First-principles data

crystal	symmetry	system	functional	remark	result
ruthenium aluminide (RuAl)	Pm-3m	-	r²SCAN	-	Bader charge of Ru (on the site beside 8 Al and 6 Ru) -2.05 e; Bader charge of Al (on the site beside 8 Ru and 6 Al) 2.05 e
Ru(0001) slab with an ordered (2×2) overlayer of O adatoms in threefold hcp positions (¼ monolayer)	-	surface Ru atom (bonded to O and 9 Ru, and to C and F of the adsorbate; 1.0 Å below the adsorbate-free surface's top heavy atom) beside reacted CF2 (split into CF (on Ru) and F (on Ru)), coverage = 0.99/nm2	r²SCAN on r²SCAN+rVV10 geometries	other products may be lower	Ru Bader charge (ground state) 0.50 e; Bader charge of Ru with the core hole (hole charge included) 0.15 e